First-principles data

formula & system & theory & remark & avg. bond length (cation layer no. 1 from the higher-vacuum-level surface) [angstrom] & avg. bond length (cation layer no. 2 from the higher-vacuum-level surface) [angstrom] & avg. bond length (cation layer no. 3 from the higher-vacuum-level surface) [angstrom] & avg. bond length (cation layer no. 4 from the higher-vacuum-level surface) [angstrom] & avg. bond length (cation layer no. 5 from the higher-vacuum-level surface) [angstrom] & avg. bond length (cation layer no. 6 from the higher-vacuum-level surface) [angstrom] \\
\hline
unsupported (010) nanosheet comprising 6 cationic layers of antipolar Pbca-Hf$_{0.5}$Zr$_{0.5}$O$_2$ & Miller indices referred to a 10.0 × 5.2 × 5.1 Å cell, alternating Hf and Zr planes, 2 O replaced by NH per 51 Å² cell on each surface & r²SCAN+rVV10 & not checked against measurements; sensitive to the arrangement of H & 2.081 & 2.137 & 2.140 & 2.139 & 2.136 & 2.082 \\